{"compound": "Cu4Mg2Si2S2SbTe5", "space_group": "P1", "system": "far configuration", "method": "r2SCAN", "energy of the pair relative to the two isolated defects [eV]": -0.044}